{"formula": "Cs3AgCl4", "sg": "Pm-3m", "xc": "DFT (PBEsol)", "remark": "doubtful: the cell and its end members may not have kept one structure", "ΔE_mix vs. Fm-3m CsCl and Fm-3m AgCl [meV per atom]": 175.4}